DFT results

| compound | symmetry | method | real dielectric function ε1(633 nm) | ε2 at 633 nm |
|---|---|---|---|---|
| hexagonal TiZr6Sb2 | P-62m | DFT-r2SCAN | -6.2 | 25 |
| cubic BiSr6O8 | Fm-3m | DFT-r2SCAN | 4.0 | 0.03 |
| orthorhombic Ga2Cu5Y | Immm | DFT-r2SCAN | -14 | 8.2 |
| hexagonal Zn3PtNi2La3 | P-62m | DFT-r2SCAN | -3.6 | 16 |
| CaRh3GeSi | P-6m2 | DFT-r2SCAN | -3.9 | 17 |
| orthorhombic PtPd5Sr4P6 | Immm | DFT-r2SCAN | 2.0 | 10 |
| trigonal InMgSc | P3m1 | DFT-r2SCAN | 0.22 | 22 |
| rhombohedral RuCo3Sc2 | R-3m | DFT-r2SCAN | -2.3 | 25 |
| trigonal Ti8C3N3S2 | P-3m1 | DFT-r2SCAN | -9.7 | 16 |
| monoclinic Pt6CaB3 | Cm | DFT-r2SCAN | -5.3 | 23 |
| hexagonal Al9Rh2La | P6/mmm | DFT-r2SCAN | -4.7 | 39 |
| orthorhombic GaPtV4 | Cmc21 | DFT-r2SCAN | 2.6 | 32 |
| orthorhombic Sn3AlIn2Ni6 | Pmm2 | DFT-r2SCAN | -6.9 | 12 |
| BaZn3 | P63/mmc | DFT-r2SCAN | 8.7 | 17 |
| monoclinic In2Ag3Ca | C2/m | DFT-r2SCAN | -11 | 18 |
| cubic PdNbTaTi | F-43m | DFT-r2SCAN | 1.9 | 37 |
| V2W6Al | C2/m | DFT-r2SCAN | 4.3 | 31 |
| hexagonal Pt2B | P63/mmc | DFT-r2SCAN | -3.0 | 16 |
| LaAu2In3 | C2/m | DFT-r2SCAN | -11 | 25 |
| tetragonal CuRuTi4 | P4/mmm | DFT-r2SCAN | 4.1 | 29 |
| Ca2Au3ZnGa4 | P-4m2 | DFT-r2SCAN | -7.7 | 19 |
| MgPt2RhO6 | Cmmm | DFT-r2SCAN | 9.8 | 4.2 |
| tetragonal AlZnNi2 | P4/mmm | DFT-r2SCAN | -5.0 | 11 |
| tetragonal Zn5Y4Ca | P4/mmm | DFT-r2SCAN | 0.96 | 16 |
| Sc3Ni2In | P4/mmm | DFT-r2SCAN | 2.3 | 11 |
| tetragonal AlCrV2 | P4/mmm | DFT-r2SCAN | 19 | 35 |
| orthorhombic SnNi2Ca6 | Immm | DFT-r2SCAN | -1.1 | 14 |
| rhombohedral AgPt2Pd | R-3m | DFT-r2SCAN | -14 | 18 |
| NdAuSn | P63/mmc | DFT-r2SCAN | -3.3 | 16 |
| orthorhombic In2PdYb | Cmcm | DFT-r2SCAN | -3.1 | 15 |
| monoclinic Zn7Rh3 | C2/m | DFT-r2SCAN | -3.8 | 13 |
| trigonal Hf2YP3 | P-3m1 | DFT-r2SCAN | 1.1 | 6.2 |